Calculated properties

compound, symmetry, case, method, remark, net magnetic moment of the simulation cell (spin only) [μB], largest atomic spin magnetic moment [μB]
MnZn4Se5, No. 8, "indium replacing zinc (site 1 of 4), 1 in 12", GGA-PBE, "doubtful: the moment doesn't fit the electron count, so bands are partly filled on this k-mesh", 14.12, 4.143